{"compound": "monoclinic LaScTa2O8", "space_group": "P2", "method": "MS1", "E_mix (ref. LaTaO4 and ScTaO4, both P2/c) [meV per atom]": 45.34}